crystal	space group	theory	remark	ΔH$_{f}$ [eV/atom]
CoNi$_{2}$Sn$_{6}$	P$\bar{3}$m1	TPSS	doubtful: it includes the strain energy of another functional's geometry	-0.17